First-principles data

Compound; Space group; Method; Result
La2Cu3Au2; C2/m; DFT (r2SCAN); "N_5d(E_F) of La in states/(eV·La atom) 0.87; N_4f(E_F) of La in states/(eV·La atom) 0.10; N_3d(E_F) of Cu in states/(eV·Cu atom) 0.074; N_5d(E_F) of Au in states/(eV·Au atom) 0.055"
orthorhombic Al₂Mo₃O₁₂; -; DFT (r2SCAN); "avg. Bader vol. (Al) 3.2 Å3; avg. Bader vol. (Mo) 11.3 Å3; avg. Bader vol. (O) 17.2 Å3"
intermetallic MgIrSn; No. 216; DFT (r2SCAN); "color coordinate L* 81; colour parameter a* 2; CIELAB b* 5; C* (CIELAB color) 5"
intermetallic FeNi₅Pt₆; No. 71; DFT (r2SCAN); "avg. Bader vol. (Fe) 9.3 Å3; avg. Bader vol. (Ni) 10.0 Å3; avg. Bader vol. (Pt) 16.6 Å3"
intermetallic Y₃Fe₂Al₄; No. 2; DFT (r2SCAN); "Y 4d orbital occupancy per atom 2.2; occupied Y 4d band centre relative to E_F -1.93 eV; Fe 3d orbital occupancy per atom 6.7; occupied Fe 3d band centre relative to E_F -2.57 eV; Al 3p orbital occupancy per atom 2.4; occupied Al 3p band centre relative to E_F -2.80 eV"
UNp2Pu3N6; C2/m; hybrid DFT (HSE06); calculated band-gap energy 0.00 eV
La₆TeBr₈; No. 148; r2SCAN+rVV10; "real part of the dielectric constant at a wavelength of 633 nm -2.2; imaginary relative permittivity (2nk) at 633 nm 9.8"
ortho-II Ba₄Y₂Cu₆O₁₃; -; DFT (r2SCAN); "elastic modulus c44 34.1 GPa; elastic modulus c55 47.3 GPa; elastic modulus c66 88.8 GPa"
intermetallic Nb₁₂VSn₃; No. 47; DFT (r2SCAN); "G 64.5 GPa; E-modulus 172 GPa; Poisson's ratio ν 0.33; density ρ 8.64 g/cm^3; bulk modulus 171 GPa; universal anisotropy 0.30"
cesium potassium cadmium chloride CsKCd₂Cl₆; No. 63; r2SCAN+rVV10; enthalpy of formation -1.77 eV atom⁻¹
La2TeS; R-3m; r2SCAN+rVV10; bulk resistivity times mean free path along the axis where the product is largest 127 ×10⁻¹⁶ Ω m²
Cu₃(PO₄)₂; No. 164; DFT (r2SCAN); conduction-band effective mass 14.00 m0
ruthenium zinc silicide RuZn₂Si; No. 194; DFT (r2SCAN); "avg. Bader vol. (Ru) 19.9 Å3; avg. Bader vol. (Zn) 13.1 Å3; avg. Bader vol. (Si) 12.4 Å3"
C₁₄H₂₈CoN₂O₁₂; No. 2; r2SCAN+U+rVV10; "energy separation to the next valence band of the same spin 0.09 eV; depth of the opposite-spin valence-band top below the VBM 0.12 eV"
strontium manganese iridium germanide SrMnIrGe₂; No. 119; DFT (r2SCAN); largest sphere-integrated spin magnetic moment 3.46 μB
BaPdP; P21/c; r2SCAN+SOC; "hole-band spin splitting 0.00 meV; α (VB spin splitting) 0.00 eV Å; conduction-band spin splitting Δ_c 0.00 meV; k-linear conduction-band spin-splitting coefficient 0.00 eV Å"
nickel silver arsenide NiAgAs₂; No. 164; DFT (r2SCAN); "As 4p orbital occupancy per atom 3.6; occupied As 4p band centre relative to E_F -3.92 eV"
thallium silver beryllium fluoride TlAgBe₂F₆; No. 15; DFT (r2SCAN); "density of states effective mass for electrons 1.6 m0; effective density of states in the conduction band at room temperature 5.1e+19 cm⁻³; splitting between the lowest and second-lowest conduction bands 0.54 eV; hole effective mass 15 m0; DOS effective mass m*_DOS (holes) 14 m0; valence band effective density of states N_v at room temperature 1.3e+21 cm⁻³"
Hf₄BiSbP₂; No. 187; DFT (r2SCAN); "C_abs/V of a small sphere in water (400–700 nm) 13 μm²/μm³; C_abs/V of a small sphere in water (700–1350 nm) 5.5 μm²/μm³"
intermetallic BaAg₂Ga₃; No. 63; DFT (r2SCAN); "avg. Bader vol. (Ba) 27.9 Å3; avg. Bader vol. (Ag) 21.0 Å3; avg. Bader vol. (Ga) 20.5 Å3"
MnRh₆SiAs₃; No. 187; DFT (r2SCAN); density of states at the Fermi level 0.41 per eV per atom
Sc6MnGa5; Immm; DFT (r2SCAN); "principal component of the electric field gradient at the manganese site 3.54 ×10²¹ V/m²; asymmetry parameter of the electric field gradient at Mn 0.20; Mn NQCC (absolute value) 28.2 MHz; max. NQR freq. (Mn) 8.40 MHz"
Cu2FeO4; I41/amd; r2SCAN+U; "real part of the dielectric constant at a wavelength of 633 nm 7.1; imaginary relative permittivity (2nk) at 633 nm 2.0"
tantalum iron silicide TaFeSi; No. 63; DFT (r2SCAN); absolute value of the spin moment μ_S at the Fe site (SOC included) 1.78 μB
intermetallic Sm₃Rh₂; No. 148; DFT (r2SCAN); elastic modulus c15 1.3 GPa
intermetallic PdPt₂Bi₄; No. 12; r2SCAN+rVV10; "real part of the dielectric constant at a wavelength of 633 nm -13; imaginary relative permittivity (2nk) at 633 nm 20"
intermetallic In₆GaSn₂; No. 164; DFT (r2SCAN); enthalpy of formation 0.11 eV atom⁻¹
calcium molybdenum nitride Ca₅MoN₅; No. 57; DFT (r2SCAN); interstitial electron count per f.u. 0.30
SrSbAsO6; P312; DFT (r2SCAN); "m_e* (∥ ab) 0.40 m0; electron mass parallel to the c-axis 0.59 m0"
intermetallic Li₂La₃Pb₄; No. 12; DFT (r2SCAN); average volume per atom 28.5 Å³/atom
Ta2NbMo5; I4/mmm; DFT (r2SCAN); average volume per atom 16.4 Å³/atom
intermetallic ZrCoIn; No. 51; DFT (r2SCAN); "first-neighbor distance r(Co–Co) 2.62 Å; shortest Co–In bond length 2.63 Å; shortest Zr–Co bond length 2.68 Å"